Simulation summary

| compound | space group | system | functional | remark | result |
|---|---|---|---|---|---|
| InGaZnO4 (amorphous, low density, 5.24 g/cm³) | - | Ga atom (bonded to 4 O; 3.96 Å from the defect) at interstitial H (charge -1; as a hydroxyl; nearest metals Zn at 2.4 Å, Zn at 2.4 Å, Ga at 2.6 Å, In at 2.9 Å and In at 3.5 Å) | DFT (r2SCAN) | not checked against measurements; a learned potential made the glass; it may ionize in a larger cell; metals trap two of the electrons, and in HSE06 such forms are almost never as stable as charge +1; without the cell's charged background, about 0.2 eV higher per unit of positive charge; with the core hole its sign may differ | initial-state Ga 1s core-level binding energy shift relative to the Ga average in the defect-free film 0.11 eV; Ga 1s BE shift (initial state only, same atom, defective minus pristine) 0.00 eV |
| gaseous Al(CH3CH(CH2)CH3)2(CH3O) | - | p = 10 Pa, p(N2) = 100 Pa | unimolecular rate theory on r2SCAN-D4//PBE0-D3(BJ) | the same calculation in ωB97M-V missed its lab check on main-group rates | log₁₀ of the overall single-step unimolecular decomposition rate (s⁻¹) at 100 °C -6.5; log₁₀ of the overall single-step unimolecular decomposition rate (s⁻¹) at 200 °C -2.4; log₁₀ of the overall single-step unimolecular decomposition rate (s⁻¹) at 300 °C 0.3; log₁₀ of the overall single-step unimolecular decomposition rate (s⁻¹) at 400 °C 2.3; temperature where the summed rate of all one-step unimolecular decomposition channels equals 0.01 s⁻¹ 210 °C |
| dangling bond of Si3≡Si• type near the Si(001)/Si2N2O interface | - | 1.0 Å into the Si from interface 2, total charge +1, reaction: Si-H → bare Si + H in a nearby bond | hybrid DFT (HSE06) | one path at one site in one model; the products have a lower arrangement; this method missed its lab check | barrier height for the reverse reaction 0.44 eV |
| Cu atom at the [1-100]-axis symmetric tilt grain boundary on the (11-22) plane of hcp Ru | - | solute swapped for a Ru atom 2.3 Å from the plane of the boundary, one per 0.95 nm² of boundary area | DFT (r2SCAN) | this method missed its lab check | E_seg vs. substitutional solute in bulk Ru (E_seg < 0: segregation favored) -0.12 eV |
| cyclo[C(CHCH)CHCHCHCH]* + O* → cyclo[C(CHCH)CCHCHCH]* + OH* on Rh(211) | - | - | RPBE//rev-vdW-DF2 | - | activation energy relative to the separately adsorbed reactants 1.41 eV |
| wurtzite GaN | P63mc | P on N's site next to a vacancy of N, charge 0, spin 1/2, about Cs symmetry, nucleus: Ga with 4 N at 1.94 to 1.96 Å, 5.57 Å from the atom with the most spin, mean of 2 alike | hybrid DFT (HSE06) | the isotropic part lacks core polarization | ⁶⁹Ga principal hyperfine coupling constant (smallest in magnitude) 33.9 MHz; intermediate-magnitude principal value of the ⁶⁹Ga hyperfine tensor 34.1 MHz; ⁶⁹Ga principal hyperfine coupling constant (largest in magnitude) 39.3 MHz |
| gaseous ZrClBr | - | name: bromochlorozirconium | B2GP-PLYP-D3(BJ)//ωB97X-D3(BJ) | not checked against measurements | adiabatic ionisation energy 7.17 eV; VEA 1.36 eV |
| low quartz (SiO2) | - | gallium substituting for silicon (GaSi), +1 charge state, S = 1, near-C1 symmetry | PBEsol on HSE06 geometries | HSE06, which gave the structure, may spread the hole too far | summed spin population Σρ(Ga) -0.01 electrons; summed spin population Σρ(O) 2.04 electrons; summed spin population Σρ(Si) -0.03 electrons |
| amorphous Al2O3 with 7.2 OH per nm² | - | In atom (bonded to 3 C, and to O of the surface) of intact adsorbed InMe3, coverage 0.90 per nm² | r2SCAN+rVV10 | one small patch, and a learned potential made the glass; the surface is metastable, as it has a lower form; at best metastable, as a reacted form is lower; a bond of the surface opens | smallest bonded In–C distance 2.18 angstrom; largest bonded In–C distance 2.20 angstrom; In–O bond length to the surface 2.29 angstrom; height h above the top non-H atom of the adsorbate-free slab 1.0 angstrom |
| AlMe3 adsorbed on AlN(0001), with NH2 on three in four of the top Al atoms and NH3 on the rest | - | non-dissociative adsorption, θ = 1.00 nm⁻² | HSE06-D3//r2SCAN+rVV10 | not checked against measurements; the slab has an unscreened polarization field | E(adsorbate/surface) − E(surface) − ½E(Al2Me6) -0.67 eV |
| O dangling bond (backed by one Si) with added H near the interface of SiO2 on Si0.75Ge0.25(110) strained to Si | - | 5.8 angstroms inside the SiO2 (amorphous) from interface 1 | DFT (r2SCAN) | one site in one model; a lower structure may be missing; the same calculation in HSE06 missed its lab check | binding energy (positive if bound) relative to interstitial H 5.2 Å into the amorphous SiO2 (Fermi level at the VBM of Si0.75Ge0.25) 3.32 eV; binding energy (positive if bound) relative to interstitial H 5.2 Å into the amorphous SiO2 (Fermi level at mid-gap of Si0.75Ge0.25) 3.32 eV; binding energy (positive if bound) relative to interstitial H 5.2 Å into the amorphous SiO2 (Fermi level at the CBM of Si0.75Ge0.25) 3.32 eV |
| hydrogen-passivated silicon (111) surface outside the reaction site | - | reaction Ge2H6(g) → Ge2H5* + H* (dissociative adsorption) at two neighbouring top atoms (bare Si and bare Si), 1.15 nm² simulation cell | transition-state theory on rev-vdW-DF2//r2SCAN+rVV10 | r2SCAN+rVV10 missed its lab check on barriers | decadic logarithm of the rate per available site in 1/s, from the gas phase over the barrier, at 1 Torr and 600 °C 4.2; decadic logarithm of the rate per available site in 1/s, from the gas phase over the barrier, at 1 Torr and 800 °C 3.8; decadic logarithm of the rate per available site in 1/s, from the gas phase over the barrier, at 1 Torr and 1000 °C 3.5; log10 k (s⁻¹) for barrier crossing from the adsorbed state, 400 °C 11.5; log10 k (s⁻¹) for barrier crossing from the adsorbed state, 600 °C 11.7; log10 k (s⁻¹) for barrier crossing from the adsorbed state, 800 °C 11.7 |